diamond-cubic Ge(001) surface, d_slab = 11.5 Å, hydrogen termination / PBE / surface energy relative to the bulk and H2 molecules: 0.609 J/m²
Zr3C2 (R3m, No. 160), Si_C defect (site 1 of 2), 7.14% Si-doped / PBE (remark: doubtful: the average over energy may be far from the value at the Fermi level itself, and can even change the other way) / density of states within about 0.4 eV of the Fermi level: 0.471 states/eV per atom